Computed values

[r²SCAN with HSE06 band edges] HfV2O7 (Pa-3, cubic), native oxygen interstitial (O(i)): zero phonon line (electron capture at charge +1) = 2.59 eV, relaxation energy (electron capture at charge +1) = 1.30 eV, emission peak if radiative (electron capture at charge +1) = 1.30 eV, emission width at 300 K (electron capture at charge +1) = 0.77 eV